DFT results

r²SCAN-D4//ωB97X-D3(BJ) run on the gas-phase dissociative ionization e⁻ + SiHF2Br → SiHFBr⁺ + F + 2 e⁻ (remark: not checked against measurements) finished: 0 K thermochemical limit for the reaction = 14.65 eV
CCSD(T)//ωB97X-D3(BJ) run on gas-phase dissociative electron attachment e⁻ + MgHEt → MgH + C2H5⁻ (remark: not checked against measurements) finished: 0 K thermochemical limit for the reaction = 2.66 eV